| formula | symmetry | functional | D(E_F) [per eV per atom] |
|---|---|---|---|
| BaSc2As2 | I4/mmm | r²SCAN+rVV10 | 0.38 |
| Zr3Pd12In | P4/mmm | r2SCAN meta-GGA | 0.15 |
| tetragonal Sc4HfRu5 | P4/mmm, tetragonal | r2SCAN meta-GGA | 0.59 |
| rhombohedral BaNi4Sb2 | R-3m, rhombohedral | r2SCAN meta-GGA | 0.50 |
| Y4CP | C2/c | r²SCAN+rVV10 | 0.55 |
| tetragonal Y2PS | P4/mmm, tetragonal | r2SCAN meta-GGA | 0.29 |
| MoPd4Pt4 | I4/mmm | r2SCAN meta-GGA | 0.76 |
| Y2CoRuZn | Imm2 | r2SCAN meta-GGA | 0.66 |
| tetragonal Sc3Co2Cu | P4/mmm, tetragonal | r2SCAN meta-GGA | 0.55 |
| cubic MnPtCuZn | F-43m, cubic | r2SCAN meta-GGA | 0.32 |
| tetragonal MnCuAl2 | P4/mmm, tetragonal | r2SCAN meta-GGA | 0.34 |
| tetragonal YbIrIn5 | P4/mmm, tetragonal | r2SCAN meta-GGA | 0.37 |
| rhombohedral Ca3Pd2Pt7 | R-3m, rhombohedral | r2SCAN meta-GGA | 0.50 |
| rhombohedral Li4Ga | R-3m, rhombohedral | r2SCAN meta-GGA | 0.31 |
| Y6In2CO | Fm-3m | r2SCAN meta-GGA | 0.41 |
| tetragonal ordered Ga0.5Al0.5 | I41/amd, tetragonal | r2SCAN meta-GGA | 0.37 |
| monoclinic La4CTe2S | P2/m, monoclinic | r²SCAN+rVV10 | 0.37 |
| orthorhombic MnFe3 | Imm2, orthorhombic | r2SCAN meta-GGA | 0.62 |
| monoclinic VNi3Pt | Cm, monoclinic | r2SCAN meta-GGA | 1.07 |
| rhombohedral CaPd4Ga2Al | R-3m, rhombohedral | r2SCAN meta-GGA | 0.39 |
| tetragonal EuCuGa3 | I4mm, tetragonal | r2SCAN meta-GGA | 0.52 |
| orthorhombic Sc2ZrRh3Ge3 | Amm2, orthorhombic | r2SCAN meta-GGA | 0.49 |
| triclinic Rb4(O2)3 | P1, triclinic | r2SCAN meta-GGA | 0.63 |
| Ba8NiAg2 | C2/m | r²SCAN+rVV10 | 0.69 |